Ga2Al2TeSe5 (space group P1) by PBEsol+D3(BJ) (remark: doubtful: it includes the strain energy of another functional's geometry) → excess enthalpy over a mechanical mixture of Cc GaAlTe<sub>3</sub> and Cc GaAlSe<sub>3</sub> 8.174 meV per atom
Zn<sub>4</sub>CaSi<sub>3</sub> (space group P4/mmm), neutral Ca monovacancy, 32-site supercell, all Δμ = 0 relative to the elemental phases by BEEF-vdW (remark: doubtful: it includes the strain energy of another functional's geometry) → formation enthalpy 2.1 eV
Co<sub>2</sub>PrSi<sub>2</sub> (space group I4/mmm), (100) facet, 3.9 Å slab by r²SCAN → magnetization M 0.2 Bohr magnetons per atom
RuNb<sub>3</sub> (space group Fm-3m), Ti substituting for Nb (next to 8 Nb), on 1 of 24 sublattice sites by r²SCAN → substitution energy 0.1 eV